When the (11-20) surface of SrPdP (P63/mmc) (8.2 Å film) is calculated with DFT-r2SCAN, the mean NN distance is 2.592 Å, the slab thickness between the outermost nuclei is 6.192 Å and the minimum interatomic distance is 2.317 Å.

We ran DFT-r2SCAN on the (100) surface of Mg2Ir2Al (Immm) (3.9 Å film) and found that its mean NN distance is 2.474 Å, its slab thickness between the outermost nuclei is 2.353 Å and its minimum interatomic distance is 2.369 Å.